Formula, Space group, Case, Theory, Remark, Result
Ru₂Al₃, "I4/mmm, #139", "unsupported (001) film with a thickness of 2.86 nm, made, slab of 20 atomic layers cleaved to leave Al 1.26 Å above the underlying Ru plane on each face", RPBE on rescaled r²SCAN geometries, -, density of states at the Fermi level 0.240 states/(eV atom)
Ni₂Al₃, "P-3m1, #164", "unsupported Ø 0.85 nm nanowire with [2-1-10] axial orientation, made, wire stoichiometry Al₁₀Ni₇, 17 atoms in the 1D unit cell", RPBE on rescaled r²SCAN geometries, -, density of states at the Fermi level 0.700 states/(eV atom)
Mo, "Im-3m, #229", "randomly distributed Mg_Mo substitutional defects, 6.0 for every 100 atomic sites of the perfect crystal", LDA on PBEsol geometries, -, density of states at the Fermi level 0.57 states/(eV atom)
NiSi₂, "Fm-3m, #225", "randomly distributed F_Si substitutional defects, Si-site fraction 4%, overall site fraction 2.9/100", r²SCAN on PBEsol geometries, many defects may have changed form on relaxing; not fully relaxed, density of states at the Fermi level 0.24 states/(eV atom)
Ta, "Im-3m, #229", "randomly distributed F interstitials, 3.0 for every 100 atomic sites of the perfect crystal", PBEsol, -, density of states at the Fermi level 1.1 states/(eV atom)
CuAl₂, "I4/mcm, #140", "randomly distributed Ge_Al substitutional defects, Al-site fraction 4%, overall site fraction 2.9/100", r²SCAN on PBEsol geometries, -, density of states at the Fermi level 0.31 states/(eV atom)
Ir, "Fm-3m, #225", "randomly distributed Ar_Ir substitutional defects, 2.9 for every 100 atomic sites of the perfect crystal", PBEsol, -, density of states at the Fermi level 0.92 states/(eV atom)
Al, "Fm-3m, #225", "randomly distributed Ti_Al substitutional defects, 5.8 for every 100 atomic sites of the perfect crystal", LDA on PBEsol geometries, -, density of states at the Fermi level 0.45 states/(eV atom)
PtSi, "Pnma, #62", "unsupported (100) film with a thickness of 1.68 nm, made, slab of 24 atomic layers cleaved to leave Si 0.96 Å above the underlying Pt plane on each face", PBEsol + non-self-consistent spin-orbit coupling on rescaled r²SCAN geometries, -, density of states at the Fermi level 0.266 states/(eV atom)
W, "Im-3m, #229", "randomly distributed Pd_W substitutional defects, 3.0 for every 100 atomic sites of the perfect crystal", r²SCAN on PBEsol geometries, -, density of states at the Fermi level 0.46 states/(eV atom)
TaAs, "I4₁md, #109", "unsupported (001) film with a thickness of 1.17 nm, made, thickness: 8 atomic layers, termination: asymmetric (Ta on top), adsorbate: N (ordered, top side only), coverage: 8.4 atoms/nm²", PBEsol + non-self-consistent spin-orbit coupling on rescaled r²SCAN geometries, -, density of states at the Fermi level (per atom of the conductor) 0.469 states/(eV atom)
amorphous Ru50W50, -, melt-quenched, r²SCAN on PBEsol geometries, a learned potential made the glass, density of states at the Fermi level 0.78 states/(eV atom)
IrSi, "Pnma, #62", "unsupported (001) film with a thickness of 3.14 nm, made, slab of 40 atomic layers cleaved to leave Si 0.89 Å above the underlying Ir plane on each face", r2SCAN, -, density of states at the Fermi level 0.358 states/(eV atom)
NbP, "I4₁md, #109", "unsupported (112) film with a thickness of 0.66 nm, made, thickness: 6 atomic layers, termination: asymmetric (Nb on top), adsorbate: H (ordered, top side only), coverage: 3.4 atoms/nm²", r2SCAN, -, density of states at the Fermi level (per atom of the conductor) 0.550 states/(eV atom)
Al₃Sc, "Pm-3m, #221", "randomly distributed Ar_Sc substitutional defects, Sc-site fraction 23%, overall site fraction 5.8/100", r²SCAN on PBEsol geometries, many defects may have changed form on relaxing, density of states at the Fermi level 0.31 states/(eV atom)
MoSi₂, "I4/mmm, #139", "unsupported (101) film with a thickness of 0.59 nm, made, 6-atomic-layer slab, Si-terminated on both sides, unrelaxed spacing of 0.99 Å to the subsurface Mo layer, ordered N adlayer of 7.4 atoms/nm² on the top surface", RPBE on rescaled r²SCAN geometries, partly reconstructed from the ideal cut; functionals differ widely on its moments, density of states at the Fermi level (per atom of the conductor) 0.628 states/(eV atom)